First-principles data

DFT-r2SCAN predicts that NaLaTi<sub>2</sub>O<sub>6</sub> (Pmc2<sub>1</sub>) has an ECS flatness of 1.12.